First-principles data

formula, space group, system, functional, remark, result, expt.
Al2Au3GaSe6, "C2/m, monoclinic", -, HSEsol, doubtful: it includes the strain energy of another functional's geometry, energy of mixing from AuAlSe2 and AuGaSe2 in the R-3m structure 0.637 meV/atom, -
B2BaGeO6, "R-3, rhombohedral", +0.75% axial strain in the [0001] direction, PBEsol, -, lowest optical phonon at the zone centre (negative if imaginary) 98.31 cm⁻¹; mean electronic relative permittivity 3.348; long-wavelength refractive index (mean over directions) 1.830; birefringence (extraordinary less ordinary index) -0.106, -
Bi2Te3 (bismuth telluride), "C2/m, monoclinic", -, r2SCAN+D3(BJ), -, calculated band gap 0.39 eV, "Bi2Te3 (Sb2Te3 type): band gap = 0.13 eV (single crystal, 290 K, indirect, nearly intrinsic crystal, optical transmission)"
Hf3In2Zr, "P-3m1, trigonal", -, PBEsol, -, density of states within about 0.4 eV of the Fermi level 0.970 states/eV per atom; shear modulus (Hill average) 52.01 GPa; Young's modulus (Hill average) 135.5 GPa; highest zone-centre vibration of the computed cell 174.6 cm⁻¹; energy of mixing from Zr2In and Hf2In in the P63/mmc structure 1.210 meV/atom; Poisson's ratio (Hill average) 0.302, -